Formula; Symmetry; Case; Method; Remark; Result
BaCaAu2Bi2; P-3m1; -; BLYP; doubtful: it includes the strain energy of another functional's geometry; formation energy -0.78 eV/atom
AuGeAs; R3m, no. 160; on the lattice of AuSiAs; HLE16; doubtful; "mean electronic relative permittivity 9.920; long-wavelength refractive index (mean over directions) 3.150"
SnBa2O4; Pbam, no. 55; -; GGA-PBEsol; -; static dielectric constant 15.8
MgHgSe2; P-4m2; +3.6% biaxial strain in the (001) plane; PET-OMat-S (machine-learned potential); -; volume 29.2 Å³/atom
K2NiF4-type Ca2SiO4; -; -; r²SCAN; -; lowest optical phonon at the zone centre (negative if imaginary) 202.1 cm⁻¹
CuLuOTe; P4/nmm, no. 129; -; SevenNet-0 (machine-learned potential); -; "shear modulus (Hill average) 25.24 GPa; Young's modulus (Hill average) 68.52 GPa; elastic constant C11 137.4 GPa; elastic constant C12 60.09 GPa; elastic constant C13 54.07 GPa; elastic constant C33 113.1 GPa"
PdTa3; Pm-3n, no. 223; -; HSE; -; "Poisson's ratio (Hill average) 0.304; longitudinal speed of sound in a polycrystal 4.766 km/s; transverse speed of sound in a polycrystal 2.529 km/s; elastic Debye temperature 325.9 K"
GePbSi3C4Sn; P1, no. 1; -; PET-OMAD-S (machine-learned potential); -; "shear modulus (Hill average) 88.91 GPa; Young's modulus (Hill average) 219.3 GPa; highest zone-centre vibration of the computed cell 765.1 cm⁻¹; energy of mixing from GeSi4C4Sn and GePb4C4Sn in the I-4 structure 25.07 meV/atom; Poisson's ratio (Hill average) 0.233; longitudinal speed of sound in a polycrystal 6.478 km/s"
InCuNiTi; F-43m, no. 216; -; GGA-PBEsol; -; lowest optical phonon at the zone centre (negative if imaginary) 134.0 cm⁻¹
AlInZrY; P4mm, no. 99; -; r2SCAN+D3(BJ)-ATM; -; theoretical band gap 0.00 eV
RuB; P63/mmc, no. 194; -; RPA@r2SCAN; -; formation energy -0.25 eV/atom
SnCoAg2; P63/mmc, no. 194; on the lattice of Mg2CoSn; HSE; doubtful: the run may have ended in a false, metastable or unconverged electronic or spin state; lowest optical phonon at the zone centre (negative if imaginary) -211.6 cm⁻¹
Sr4P3N; Cm; -; r2SCAN+SOC; doubtful: the cell and its end members may not have kept one structure; energy of mixing from SrN and SrP in the C2/m structure 14.41 meV/atom
TiRhCuAl; F-43m; -; PBEsol+DMFT; -; theoretical band gap 0.00 eV
ZnIr2Zr; P4/mmm, no. 123; +0.75% biaxial strain in the (110) plane; GGA-PBEsol; -; "density of states within about 0.2 eV of the Fermi level 0.229 states/eV per atom; mean Fermi velocity 5.737 10⁵ m/s; energy relative to the unstrained cell 2.191 meV/atom; mean in-plane stress, positive in tension 3.131 GPa"
GaHfSi; Imma, no. 74; -; GGA-PBEsol; -; volume 15.8 Å³/atom
GaCo5; Cmmm, no. 65; -; GGA-PBEsol; -; "longitudinal speed of sound in a polycrystal 5.903 km/s; transverse speed of sound in a polycrystal 3.001 km/s; elastic Debye temperature 453.1 K"
ordered InSBr0.5I0.5; Pmm2, no. 25; -; r2SCAN+D3(BJ); -; formation energy -0.93 eV/atom
Ga3B2P3Sb2; R3m; +1% biaxial strain in the (0001) plane; GGA-PBEsol; -; volume 19.5 Å³/atom
HfSnO3; P21/m, no. 11; -; HSE; -; theoretical smallest direct gap 2.793 eV
Li2LaRhO4; P2/m; -; r²SCAN; doubtful; mean electron effective mass 2.32 m_e
AgPd3Zr2; P4mm, no. 99; -; LAK; -; formation energy -0.55 eV/atom
ordered Mg2.5Cd0.5Ir2Ag; I4/mmm, no. 139; -; GGA-PBEsol; -; volume 15.8 Å³/atom
MoWB; Cmcm; on the lattice of NbWB; GGA-PBEsol; -; "density of states within about 0.2 eV of the Fermi level 0.441 states/eV per atom; resistivity times mean free path, ρλ (mean over directions) 10.67 10⁻¹⁶ Ω m²"